Simulation summary

1. non-crystalline InGaZnO4, O atom (bonded to 1 In and 2 Ga at 1.89 to 2.28 Å), defect-free, melt-quenched sample 5: r2SCAN meta-GGA (remark: such values missed their lab check; a learned potential made the glass) C_Q (e²qQ/h) of ¹⁷O 3.62 MHz, asymmetry ηQ of the quadrupole coupling tensor 0.38